Formula; Case; Functional; Remark; Result
hydroxylated anatase TiO2 (001) surface, 4.7 terminal OH nm⁻²; etch step *Ti + *OH + HBr(g) → *Ti-Br + H2O(g) (HBr turning OH into H2O), cell area 1.28 nm²; rev-vdW-DF2//r2SCAN+rVV10; "not checked against measurements; a barrierless path may exist; a higher saddle may lie on the way; the saddle covers only a later part of the step"; "activation energy referenced to the starting configuration of the path 0.37 eV; transition-state energy relative to the separated reactants -0.18 eV"
gas-phase reaction Hf(CH3O)(MeCp)2(CH3) + Si(NH2)4 → Hf(NHSi(NH2)3)(CH3O)(MeCp)2 + CH4; "second reactant: a molecular model of an amino group; surface modeled: silicon nitride"; transition-state theory with Eckart tunneling on ωB97M-V//ωB97X-D3(BJ); not checked against measurements; "log10 of the ratio of reaction rate to collision rate at 100 °C in the high-pressure limit -17.2; log10 of the ratio of reaction rate to collision rate at 200 °C in the high-pressure limit -15.1; log10 of the ratio of reaction rate to collision rate at 300 °C in the high-pressure limit -13.7; log10 of the ratio of reaction rate to collision rate at 400 °C in the high-pressure limit -12.7"
amorphous oxide with a metal composition of In:Ga:Zn = 1:3:2; "O atom (bonded to 2 Ga and 1 Zn; 3.85 Å from the defect) at interstitial H (charge +1; as a hydroxyl; nearest metals Zn at 2.4 Å, Ga at 2.4 Å, In at 2.7 Å, Zn at 3.1 Å and In at 3.1 Å)"; HSE06 on r2SCAN geometries; "such values missed their lab check; a learned potential made the glass"; ¹⁷O quadrupolar coupling constant C_Q 5.60 MHz
cyclo[CH(SiCl3)CHCHCHCH] adsorbed on Ni/Si-terminated NiSi(010) (axes b < a < c); -; rev-vdW-DF2; -; "shortest interfacial C–Si bond, adsorbate C to surface Si 1.92 Å; shortest interfacial C–Ni bond, adsorbate C to surface Ni 2.18 Å; longest chlorine-silicon bond length in the adsorbate 2.06 Å; Si–C bond distance in the adsorbate 1.87 Å; maximum C–C bond distance in the adsorbate 1.56 Å"
amorphous SiO2 after drying, with 1.4 free OH/nm² and exposed, strained Si centers; "C atom (bonded to 3 H and C; C-C 1.48 Å) of intact adsorbed acetone, surface coverage 0.69 nm⁻²"; HSE06 ΔSCF on r2SCAN+rVV10 geometries; "not checked against measurements; one small patch, and a learned potential made the glass; the surface is metastable, as it has a lower form; at best metastable, as a reacted form is lower; less sure, as electrons probably drifted into a level that the hole pulls down"; core-level C 1s binding-energy shift (relative to C bonded to 3 H and C in gaseous acetone) 1.49 eV
gaseous Ru(EtCp)Et⁻; doublet, anion of: ethyl(ethylcyclopentadienyl)ruthenium; PBE0-D3(BJ)//ωB97X-D3(BJ); -; quartet–doublet electronic energy gap (E_Q − E_D) 0.59 eV
gaseous Ta(SiH3)F4; name: tetrafluoro(silyl)tantalum; binary-encounter-Bethe (BEB) theory on Hartree-Fock orbitals with an ωB97M-V threshold; "not checked against measurements; Hartree-Fock's electronic state may differ from DFT's"; "100 eV total electron ionisation (EI) cross-section 10.7 Å²; 200 eV total electron ionisation (EI) cross-section 9.36 Å²; 500 eV total electron ionisation (EI) cross-section 5.97 Å²; 1000 eV total electron ionisation (EI) cross-section 3.75 Å²"
an O vacancy near the interface of SiO2 on Si(001); 0.6 Å into the amorphous SiO2 from interface 2, at a site bonded to 2 Si; HISS; "one site in one model; shallow levels aren't counted"; defect charge stable across the Si bandgap 0.00 e
Hf0.5Zr0.5O2 with the monoclinic P21/c structure, Lu acceptors on 6.25% of the cation sublattice, O-site vacancies (1.56%) providing charge compensation; relaxed lattice parameters and positions (zero stress), one Hf15Zr15Lu2O63 SQS, no configurational averaging; r2SCAN+rVV10; not checked against measurements; "shortest pseudocubic lattice parameter 5.132 Å; intermediate-length cell edge in the pseudocubic setting 5.203 Å; largest pseudocubic lattice parameter 5.295 Å"
amorphous ternary oxide containing indium and gallium in a mole ratio of 1 to 1; "O atom (bonded to 2 In and 1 Ga; 3.97 Å from the defect) at an O vacancy holding two H (charge +2; as one H on metal and a hydroxyl; the missing O was bonded to 2 In and 1 Ga; nearest metals Ga at 1.9 Å, In at 2.3 Å, In at 2.3 Å, Ga at 3.6 Å and In at 3.7 Å)"; r²SCAN; "such values missed their lab check; a learned potential made the glass"; "¹⁷O quadrupolar coupling constant C_Q 4.69 MHz; quadrupolar asymmetry parameter η_Q 0.79"
the gas-phase reaction Al(CH3CH(CH2)CH3)2(dmap) → AlH(CH3CH(CH2)CH3)(dmap) + CH3C(CH2)CH3; dmap: 1-dimethylamino-2-propoxide; transition-state theory on r2SCAN-D4//PBE0-D3(BJ) with Lindemann falloff; the same calculation in ωB97M-V missed its lab check on main-group rates; log10 k (s⁻¹) at 300 °C in 100 Pa N2 -1.4
vacancy-compensated Sr-doped Pca2₁ HfO2, Sr on 3.12% of cation sites and vacancies on 1.56% of O sites; film orientation (111), biaxial strain +2%, one Hf31SrO63 SQS, switching path: uniform, polar ↔ spacer layer swap; HSE06 on r2SCAN+rVV10 geometries; "not checked against measurements; may be too low, as this method's own top may lie elsewhere; another path to the same state is lower"; transition-state energy for polarization switching, relative to the initial polar state 35.2 meV per formula unit
amorphous HfO2 with 6.7 OH per nm²; "reaction O-H* + HfCp2Me2 → O-Hf(C5H5)Me2* + CpH (HfCp2Me2 = bis(cyclopentadienyl)dimethylhafnium) at a full inhibitor layer of aniline (bound by aniline + OH* → C6H6N* + H2O; 4.2 per nm²), less one molecule per cell,, 1.19 nm² cell, gas at 10 Pa"; transition-state theory on rev-vdW-DF2//r2SCAN+rVV10; "not checked against measurements; a surface atom is drawn up, over an unknown barrier; an unconfirmed saddle; one patch of a glass that a learned potential made; with estimated vibrations"; "log10 of the site-normalised net rate (s⁻¹) at 150 °C, parallel reactions not considered -27.1; log10 of the site-normalised net rate (s⁻¹) at 250 °C, parallel reactions not considered -22.5; log10 of the site-normalised net rate (s⁻¹) at 350 °C, parallel reactions not considered -19.3"
clean Si(001)-2×1; "band of the rock of CH3 bonded to Si (mixed with the twist of SiH2 bonded to C and Ge; the higher in wavenumber of 2 such; one mode per cell) at the reacting site after the step SiH3CH3(g) → SiH2CH3* + H* (at neighbouring atoms of two dimers in one row (bare Si and bare Ge)), 2.4 nm² cell"; rev-vdW-DF2; "not checked against measurements; the product may have lower forms"; integrated IR absorption intensity per cell, polarised along the surface normal 0.0 km/mol
amorphous silicon oxycarbide with 9% C and no H (modelled as Si42C10O64); reaction Si-O + HF → Si-F + H-O of one molecule with one Si-O bond, mean over 3 typical bonds; r2SCAN on r2SCAN+rVV10 geometries; "barely checked against measurements; the glass is a bond-switching model; probably about 0.2 eV too low, to judge by coupled cluster on molecules; at some sites the attacked bond doesn't fully break; at some sites a higher saddle may lie on the way"; "transition-state energy relative to the gas-phase molecule and pristine glass 1.01 eV; reaction barrier measured from the molecule's most stable state beside the bond 1.30 eV"
gaseous GaC4Cl2H10N in the saturated vapor over solid Ga2(NHtBu)2Cl4; molecular crystal, space group P21/c, 2 formula units per primitive cell; rev-vdW-DF2; "this method missed its lab check on differences between like compounds; melting and decomposition are ignored; this method overstates metal-organics' vapor pressures, on average over tenfold; a very soft mode may overstate the entropy and pressure; this functional's sublimation energies depend on the pseudopotentials"; vapour-phase mole fraction at the temperature where the vapour pressure reaches 1 Torr 7.2e-07